Simulation summary

With Boltzmann equation in the hybrid HSE06, with B's mass set to 30, we obtain for WLaB4 [Pbam] (temperature: 300, mass of: B, mass: 30.0) an average κL at 300 K (HSE06 BTE, one element's mass modified) of 19.70 W/(m·K), a κL along the highest-κL direction with one element's mass modified (BTE, HSE06, 300 K) of 26.99 W/(m·K), a lowest directional κL at 300 K from the HSE06 phonon Boltzmann transport equation with one element's mass modified of 14.62 W/(m·K), a HSE06 BTE anisotropy factor of κ_lat (max/min over directions) at T = 300 K with the mass of one atomic species changed of 1.85, an average isotopically pure lattice thermal conductivity at 300 K (BTE, HSE06, atomic mass of one element changed) of 20.50 W/(m·K) and a mean frequency-normalised phonon broadening at 300 K from HSE06 Boltzmann transport with one element's atomic mass artificially changed of 0.37 %.
Calculations on BaSnIr2O6 [C2/m] (temperature: 300, mass of: Ba, mass: 40.0) with Boltzmann equation in the hybrid HSE06, with Ba's mass set to 40 yield an average κL at 300 K (HSE06 BTE, one element's mass modified) of 17.56 W/(m·K), a κL along the highest-κL direction with one element's mass modified (BTE, HSE06, 300 K) of 25.74 W/(m·K), a lowest directional κL at 300 K from the HSE06 phonon Boltzmann transport equation with one element's mass modified of 3.64 W/(m·K), a HSE06 BTE anisotropy factor of κ_lat (max/min over directions) at T = 300 K with the mass of one atomic species changed of 7.08, an average isotopically pure lattice thermal conductivity at 300 K (BTE, HSE06, atomic mass of one element changed) of 17.82 W/(m·K) and a mean frequency-normalised phonon broadening at 300 K from HSE06 Boltzmann transport with one element's atomic mass artificially changed of 0.84 %.
With Boltzmann equation in the hybrid HSE06, with P's mass set to 74.9, we obtain for wurtzite gallium monophosphide [P63mc] (temperature: 300, mass of: P, mass: 74.9) an average κL at 300 K (HSE06 BTE, one element's mass modified) of 52.94 W/(m·K), a κL along the highest-κL direction with one element's mass modified (BTE, HSE06, 300 K) of 53.73 W/(m·K), a lowest directional κL at 300 K from the HSE06 phonon Boltzmann transport equation with one element's mass modified of 51.35 W/(m·K), a HSE06 BTE anisotropy factor of κ_lat (max/min over directions) at T = 300 K with the mass of one atomic species changed of 1.05, an average isotopically pure lattice thermal conductivity at 300 K (BTE, HSE06, atomic mass of one element changed) of 54.69 W/(m·K) and a mean frequency-normalised phonon broadening at 300 K from HSE06 Boltzmann transport with one element's atomic mass artificially changed of 0.33 %.
Calculations on SnHfO4 [Cmmm] (temperature: 300, mass of: Hf, mass: 72.6) with Boltzmann equation in the hybrid HSE06, with Hf's mass set to 72.6 yield an average κL at 300 K (HSE06 BTE, one element's mass modified) of 34.85 W/(m·K), a κL along the highest-κL direction with one element's mass modified (BTE, HSE06, 300 K) of 47.73 W/(m·K), a lowest directional κL at 300 K from the HSE06 phonon Boltzmann transport equation with one element's mass modified of 27.36 W/(m·K), a HSE06 BTE anisotropy factor of κ_lat (max/min over directions) at T = 300 K with the mass of one atomic species changed of 1.74, an average isotopically pure lattice thermal conductivity at 300 K (BTE, HSE06, atomic mass of one element changed) of 35.69 W/(m·K) and a mean frequency-normalised phonon broadening at 300 K from HSE06 Boltzmann transport with one element's atomic mass artificially changed of 1.08 %.
Calculations on vaterite-type YBO3 [C2/c] (temperature: 300, mass of: Y, mass: 27.0) with Boltzmann equation in the hybrid HSE06, with Y's mass set to 27 yield an average κL at 300 K (HSE06 BTE, one element's mass modified) of 9.22 W/(m·K), a κL along the highest-κL direction with one element's mass modified (BTE, HSE06, 300 K) of 11.10 W/(m·K), a lowest directional κL at 300 K from the HSE06 phonon Boltzmann transport equation with one element's mass modified of 8.03 W/(m·K), a HSE06 BTE anisotropy factor of κ_lat (max/min over directions) at T = 300 K with the mass of one atomic species changed of 1.38, an average isotopically pure lattice thermal conductivity at 300 K (BTE, HSE06, atomic mass of one element changed) of 9.26 W/(m·K) and a mean frequency-normalised phonon broadening at 300 K from HSE06 Boltzmann transport with one element's atomic mass artificially changed of 1.50 %.
Calculations on BaNiO3 [P63cm] (temperature: 300, mass of: Ba, mass: 40.0) with Boltzmann equation in the hybrid HSE06, with Ba's mass set to 40 yield an average κL at 300 K (HSE06 BTE, one element's mass modified) of 11.65 W/(m·K), a κL along the highest-κL direction with one element's mass modified (BTE, HSE06, 300 K) of 29.23 W/(m·K), a lowest directional κL at 300 K from the HSE06 phonon Boltzmann transport equation with one element's mass modified of 2.86 W/(m·K), a HSE06 BTE anisotropy factor of κ_lat (max/min over directions) at T = 300 K with the mass of one atomic species changed of 10.21, an average isotopically pure lattice thermal conductivity at 300 K (BTE, HSE06, atomic mass of one element changed) of 12.63 W/(m·K) and a mean frequency-normalised phonon broadening at 300 K from HSE06 Boltzmann transport with one element's atomic mass artificially changed of 1.36 %.
With Boltzmann equation in the hybrid HSE06, with Na's mass set to 62, we obtain for sodium cuprate(III) [C2/m] (temperature: 300, mass of: Na, mass: 62.0) an average κL at 300 K (HSE06 BTE, one element's mass modified) of 12.89 W/(m·K), a κL along the highest-κL direction with one element's mass modified (BTE, HSE06, 300 K) of 28.34 W/(m·K), a lowest directional κL at 300 K from the HSE06 phonon Boltzmann transport equation with one element's mass modified of 3.65 W/(m·K), a HSE06 BTE anisotropy factor of κ_lat (max/min over directions) at T = 300 K with the mass of one atomic species changed of 7.77, an average isotopically pure lattice thermal conductivity at 300 K (BTE, HSE06, atomic mass of one element changed) of 13.01 W/(m·K) and a mean frequency-normalised phonon broadening at 300 K from HSE06 Boltzmann transport with one element's atomic mass artificially changed of 2.58 %.
With Boltzmann equation in the hybrid HSE06, with As's mass set to 31, we obtain for cristobalite-type boron arsenate [I-4] (temperature: 300, mass of: As, mass: 31.0) an average κL at 300 K (HSE06 BTE, one element's mass modified) of 40.76 W/(m·K), a κL along the highest-κL direction with one element's mass modified (BTE, HSE06, 300 K) of 43.43 W/(m·K), a lowest directional κL at 300 K from the HSE06 phonon Boltzmann transport equation with one element's mass modified of 35.43 W/(m·K), a HSE06 BTE anisotropy factor of κ_lat (max/min over directions) at T = 300 K with the mass of one atomic species changed of 1.23, an average isotopically pure lattice thermal conductivity at 300 K (BTE, HSE06, atomic mass of one element changed) of 40.94 W/(m·K) and a mean frequency-normalised phonon broadening at 300 K from HSE06 Boltzmann transport with one element's atomic mass artificially changed of 0.74 %.